Simulation summary

rhombohedral ordered Ga₀.₈₇₅Al₀.₁₂₅As₀.₈₇₅P₀.₁₂₅ (R3m) / r2SCAN meta-GGA (remark: without LO-TO splitting) / highest zone-center phonon: 383 cm-1
tetragonal Al₄ZnCu (I4₁/amd) / r2SCAN meta-GGA / density of states within about 0.4 eV of the Fermi level: 0.239 states/eV per atom
hexagonal MoNbTi₂N₄ (P6̄m2) / optB88-vdW (remark: doubtful: it includes the strain energy of another functional's geometry) / formation energy: -1.34 eV/atom
ZnPb5Se6 (C2/m) / AM05 (remark: doubtful: it includes the strain energy of another functional's geometry) / formation energy: -0.48 eV/atom
orthorhombic La₂MgN₂ (Fmmm) / LAK / density of states within about 0.4 eV of the Fermi level: 0.319 states/eV per atom
TiSe2Br2 (C2/m) / BEEF-vdW / lowest optical phonon at the zone centre (negative if imaginary): 51.65 cm⁻¹
Hg3ZnSe2Te2 (R3m) / PET-MAD-S 1.6 (machine-learned potential) / shear modulus (Hill average): 14.41 GPa / Young's modulus (Hill average): 38.96 GPa / elastic constant C11: 63.36 GPa / elastic constant C12: 32.25 GPa / elastic constant C13: 30.88 GPa / elastic constant C33: 81.13 GPa
tetragonal CuIr₂Nb (I4/mmm) / revTPSS / density of states within about 0.2 eV of the Fermi level: 0.571 states/eV per atom / mean Fermi velocity: 5.062 10⁵ m/s
Nb2FePtSn2 (I-42d), +3% biaxial strain in the (100) plane / HSE06 hybrid DFT / calculated band gap: 1.04 eV
orthorhombic ZrGeO₄ (Cmmm) / GGA-PBEsol / calculated smallest direct gap: 1.364 eV
orthorhombic WSi₂C₃ (Imm2), uniaxially strained by +1.5% along [001], zero transverse strain / BEEF-vdW / density of states within about 0.2 eV of the Fermi level: 0.429 states/eV per atom / energy relative to the unstrained cell: 2.517 meV/atom / uniaxial stress, positive in tension: 4.824 GPa
trigonal AlSc₂N₃ (P3̄m1), +0.8% isotropic strain within the (0001) plane / GGA-PBEsol / energy relative to the unstrained cell: 2.102 meV/atom / mean in-plane stress, positive in tension: 4.175 GPa